Li2TaNbO6 (I4mm) by GW (G0W0 from PBE) -> computed minimum vertical band gap 3.580 eV
CGe2Si (P-6m2), at 1 GPa by LDA -> volume per atom 19.2 Å³ per atom
CGeSi2 (P3m1), uniaxial [0001] strain of -3.6%, laterally clamped by PET-OMat-S (machine-learned potential) -> strain energy 17.98 meV per atom, longitudinal stress in uniaxial tension (+) or compression (−) -10.72 GPa
IrPt2 (Immm) by WC (remark: doubtful: the average over energy may be far from the value at the Fermi level itself, and can even change the other way) -> mean density of states in a window of roughly ±0.2 eV centred on EF 1.731 states/eV per atom